We ran PBEsol on Ca2AlNbO6 (I4/m, tetragonal) (with the lattice vectors of Sr2AlNbO6) (remark: without LO-TO splitting) and found that its highest zone-center phonon is 788 cm⁻¹.
When Hf2MoN (Immm, orthorhombic) is calculated with SevenNet-l3i5 (machine-learned potential) (remark: without LO-TO splitting), the highest zone-center phonon is 574 cm⁻¹.
We ran GFN1-xTB (tight binding) on In5P3As2 (I-4m2) (remark: without LO-TO splitting) and found that its highest zone-center phonon is 349 cm⁻¹.
We ran PBEsol on AuInS4 (C2/m) (remark: without LO-TO splitting) and found that its highest zone-center phonon is 336 cm⁻¹.